Q: What does r2SCAN give for TiZr3N4 (space group I4/mmm)?
A: The density of states within about 0.2 eV of the Fermi energy is 0.371 states/eV per atom.

Q: What does PBEsol give for hexagonal tantalum(III) nitride (space group P6_3/mmc)?
A: The density of states within about 0.2 eV of the Fermi energy is 0.252 states/eV per atom, the ħω_p (directional average) is 4.851 eV, the basal-plane Drude plasma energy ħω_p is 5.021 eV, the bare c-axis plasma frequency ω_p,c is 4.490 eV, the directionally averaged resistivity–mean free path product is 15.43 10⁻¹⁶ Ω m² and the resistivity–mean free path product in the basal plane is 14.94 10⁻¹⁶ Ω m².

Q: What does LDA give for trigonal Ag2Ga3 (space group P-3m1)?
A: The density of states within about 0.2 eV of the Fermi energy is 0.389 states/eV per atom.

Q: What does PBEsol give for rocksalt scandium monoselenide (space group Fm-3m)?
A: The density of states within about 0.2 eV of the Fermi energy is 0.581 states/eV per atom, the Fermi-surface average of v_F is 6.827 10⁵ m/s, the shear modulus (VRH average) is 44.12 GPa, the modulus of elasticity (Hill average) is 114.0 GPa, the elastic stiffness constant C11 is 222.6 GPa and the elastic stiffness constant C12 is 26.11 GPa.

Task: estimate the PW91 result for hexagonal diamond elemental tin (space group P6_3/mmc) (remark: doubtful).
Answer: density of states within about 0.2 eV of the Fermi energy 0.037 states/eV per atom

Q: What does r2SCAN give for hexagonal niobium diboride (external pressure of 2 GPa)?
A: The density of states within about 0.2 eV of the Fermi energy is 0.333 states/eV per atom, the Fermi-surface average of v_F is 8.494 10⁵ m/s, the ħω_p (directional average) is 8.669 eV, the basal-plane Drude plasma energy ħω_p is 8.526 eV, the bare c-axis plasma frequency ω_p,c is 8.949 eV and the directionally averaged resistivity–mean free path product is 6.013 10⁻¹⁶ Ω m².

Task: estimate the LDA result for alpha-Ti (space group P63/mmc).
Answer: density of states within about 0.2 eV of the Fermi energy 1.064 states/eV per atom and Fermi-surface average of v_F 2.735 10⁵ m/s

Q: What does BLYP give for L21 NbRu2Al?
A: The density of states within about 0.2 eV of the Fermi energy is 0.084 states/eV per atom.

Q: What does rev-vdW-DF2 give for tetragonal TiCd (space group P4/nmm) (under biaxial strain of +3% in the (001) plane)?
A: The density of states within about 0.2 eV of the Fermi energy is 0.804 states/eV per atom, the Fermi-surface average of v_F is 2.973 10⁵ m/s and the ⟨σ_∥⟩ (tension positive) is 3.190 GPa.

Q: What does PBEsol give for δ-titanium(II) hydride?
A: The density of states within about 0.2 eV of the Fermi energy is 0.562 states/eV per atom, the Fermi-surface average of v_F is 1.948 10⁵ m/s, the ħω_p (directional average) is 2.942 eV and the directionally averaged resistivity–mean free path product is 10.73 10⁻¹⁶ Ω m².

Task: estimate the LDA result for hexagonal TaVN2 (space group P-6m2) (remark: doubtful).
Answer: density of states within about 0.2 eV of the Fermi energy 0.098 states/eV per atom

Task: estimate the revPBE result for MoSi2-type Ti2Pd (+1.5% biaxial strain parallel to (001), zero out-of-plane strain).
Answer: density of states within about 0.2 eV of the Fermi energy 0.698 states/eV per atom, Fermi-surface average of v_F 3.838 10⁵ m/s, strain energy E_s 6.605 meV atom⁻¹ and ⟨σ_∥⟩ (tension positive) 4.234 GPa

Task: estimate the PBE result for hexagonal tantalum diboride.
Answer: density of states within about 0.2 eV of the Fermi energy 0.350 states/eV per atom and Fermi-surface average of v_F 8.516 10⁵ m/s

Task: estimate the LDA result for γ-TiAl (space group P4/mmm) (-2.4% uniaxial strain along [110]).
Answer: density of states within about 0.2 eV of the Fermi energy 0.905 states/eV per atom, Fermi-surface average of v_F 3.741 10⁵ m/s, ħω_p (directional average) 5.144 eV, directionally averaged resistivity–mean free path product 8.072 10⁻¹⁶ Ω m², strain energy E_s 2.380 meV atom⁻¹ and σ_uniaxial (tensile > 0) -2.035 GPa

Q: What does r2SCAN give for cubic TiPd2Al (space group Fm-3m) (using the ZrPd2Al cell parameters)?
A: The density of states within about 0.2 eV of the Fermi energy is 0.853 states/eV per atom and the Fermi-surface average of v_F is 3.144 10⁵ m/s.

Q: What does PBE+D3 give for B1 cadmium(II) selenide (remark: doubtful)?
A: The density of states within about 0.2 eV of the Fermi energy is 0.179 states/eV per atom.